formula; space group; system; functional; remark; theoretical bandgap energy [eV]; measured
intermetallic Hf3Ru2Ga; P4/mmm; -; HSE; -; 0.0; -
BePbN2; I-42d; on the lattice of BeGeN2; mBJ+SOC; -; 1.5; -
Ti2Sn2PtS10; P-3m1; on the lattice of Zr2Sn2PtS10; GGA-PBEsol; -; 0.3; -
V3Ag2; Fmmm; -; WC; -; 0.0; -
intermetallic Sc3ZnGa2; P4/mmm; -; HSEsol; -; 0.0; -
MgCdO2; I-42d; -; PBEsol+U; -; 1.1; -
Ni4O8SiSn; F-43m; -; HSE; -; 3.4; -
intermetallic Ta3Ga; Pm-3n; -; DFT-LDA; -; 0.0; -
intermetallic W2Ru3Al3; Amm2; -; r²SCAN; -; 0.0; -
AlIn3P2Sb2; Cmm2; -; rev-vdW-DF2; doubtful: the gap is so narrow that the bands may be crossed or inverted; 0.0; -
ZnC4H4S4; C2; -; HSE; -; 3.3; -
AlPbO3; P-31m; +1% uniaxial strain along [11-20]; HSE12; -; 1.8; -
barium magnesium bismuth hydride (BaMgBiH); P3m1; -; DD-RSH-CAM; -; 2.0; -
K2Li2ZrSe4; C222; -; HSE; -; 3.1; -
As3Ga5Sb2; I-4m2; -; HSE; -; 0.9; "GaAs0.6Sb0.4 (alloy, F-43m): band gap 0.95 eV (298 K, E0 transition; flash-evaporated films and bulk samples, optical measurement)"
Ba2LaLuP4Pd4; C2/m; -; HSE; -; 0.0; -